DFT results

Crystal; System; Theory; Remark; Stable charge across the gap of In0.5Ga0.5As [e]
an As vacancy with added NH near the interface of Al2O3 on cation-terminated In0.5Ga0.5As(001); 2.0 Å into the In0.5Ga0.5As from interface 1, the upper cation-terminated (001) face of In0.5Ga0.5As against Al2O3; r²SCAN; "one site in one model; shallow levels aren't counted"; 1